DFT results

Crystal  Space group  System  Theory  Remark  Defect formation energy [eV]
Al3CuRu  #107  Al_Ru^0, 25-atom cell, μ_i = μ_i(pure element)  PET-MAD-S 1.6 (machine-learned potential)  -  2.77
CaMg8Rh4  C2/m  neutral Rh vacancy, 26-atom cell, from the pure elements  r2SCAN  -  2.01
Ga6AlAs4Sb3  Cm  neutral Sb vacancy (site 3 of 3), 42-atom cell, from the pure elements  r2SCAN  doubtful: it includes the strain energy of another functional's geometry  2.84
Zr2S  P63/mmc  neutral Zr vacancy, 24-atom cell, S-rich  HSE06  doubtful: it includes the strain energy of another functional's geometry  1.53
Al4AsIn3P6  #8  V_In^0 (site 2 of 3), 42-atom cell, μ_i = μ_i(pure element)  PBEsol  doubtful  4.08
CdPbSe4Sn2  #10  V_Sn^0 (site 2 of 2), 32-atom cell, μ_i = μ_i(pure element)  PBEsol  -  1.02
ordered Zr0.5Ti0.5Pd7  #123  V_Pd^0 (site 4 of 5), 32-atom cell, μ_i = μ_i(pure element)  r2SCAN  -  1.44
ordered ScHf0.75Zr0.25N2  #166  V_Sc^0 (site 2 of 2), 32-atom cell, μ_i = μ_i(pure element)  PBEsol  -  4.43
F7Na2NiV  #74  v_Na^0 (site 1 of 2), 44-atom cell, μ_i = μ_i(pure element)  r2SCAN  not the ground state  3.55
GaRuSr2  #160  V_Sr^0 (site 1 of 2), 28-atom cell, μ_i = μ_i(pure element)  vdW-DF-cx  doubtful: it includes the strain energy of another functional's geometry  2.36
Hf3S4Te2  #156  V_Hf^0 (site 1 of 3), 36-atom cell, μ_i = μ_i(pure element)  PET-OMAD-S (machine-learned potential)  doubtful: it includes the strain energy of another functional's geometry  4.71
Al3As6In4Sb  #8  V_In^0 (site 1 of 4), 42-atom cell, μ_i = μ_i(pure element)  r2SCAN  doubtful  3.79
F6GaPd  #2  V_F^0 (site 3 of 3), 32-atom cell, μ_i = μ_i(pure element)  AM05  doubtful: it includes the strain energy of another functional's geometry  2.18
MoFe4  I4/m  neutral Fe vacancy, 25-atom cell, Mo-rich  PBEsol  -  2.33
NSi3Ta5  #193  V_Ta^0 (8-fold site), 36-atom cell, μ_i = μ_i(pure element)  HSE06  doubtful: it includes the strain energy of another functional's geometry  1.61
In4La3Y  #123  In_La^0 (8-fold site), 32-atom cell, μ_i = μ_i(pure element)  LDA  doubtful: it includes the strain energy of another functional's geometry  1.20
AuSb4Sn5  #139  Sn_Sb^0 (site 1 of 2), 30-atom cell, μ_i = μ_i(pure element)  r2SCAN  -  0.18
BiLaRb2S4  #10  V_S^0 (next to 1 Bi and 2 La), 32-atom cell, μ_i = μ_i(pure element)  r2SCAN+D4  -  3.73
TiAg2Al9  P4/mmm  neutral Ag vacancy, 48-atom cell, from the pure elements  PBEsol  -  0.35
Mg2Pb5Se7  #2  Mg_i^0, 28-atom cell, μ_i = μ_i(pure element)  optB88-vdW  doubtful: it includes the strain energy of another functional's geometry  1.00
C6HfTa5  #164  Hf_Ta^0 (site 2 of 3), 48-atom cell, μ_i = μ_i(pure element)  HSE06  doubtful: it includes the strain energy of another functional's geometry  -0.83
Ba8RhAu2Cu  P2/m  neutral Ba vacancy (next to 2 Au and 1 Rh), 24-atom cell, from the pure elements  r2SCAN  -  1.86
GaIn2Mg7  #156  V_Mg^0 (next to 4 In and 6 Mg), 70-atom cell, μ_i = μ_i(pure element)  PBEsol  doubtful  0.55
Co3Pd  #123  O_i^0, 32-atom supercell, Co-rich conditions  BEEF-vdW  doubtful: it includes the strain energy of another functional's geometry  2.33